Formula	Space group	System	Method	Remark	Result
PN	P1	-	PET-OMat-S+D3(BJ) (machine-learned potential)	-	V/N 20.0 Å^3/atom
Sr3AsBr3	Pm-3m	on the lattice of Sr3SbBr3	HSE06	without LO-TO splitting	top zone-centre optical mode 123 cm⁻¹